{"compound": "orthorhombic RuGaO4", "space_group": "Cmmm, orthorhombic", "system": "gap: HSE06, wavelength: 332, period: 134, width: 40, height: 201", "method": "r2SCAN, with independent particles", "film refractive index at 332 nm": 2.03, "extinction coefficient k of the film at 332 nm": 0.70}